DFT results

At the RPBE//r2SCAN+rVV10 level, the etch step NF3(g) → F (on 1 Hf) + NF2 (on 1 Hf) (NF3 breaking its N-F bond) on bare m-HfO2(-111) surface (surface unit cell of 1.31 nm²) (remark: not checked against measurements) shows an adsorption energy before reaction (negative if bound) of 0.19 eV.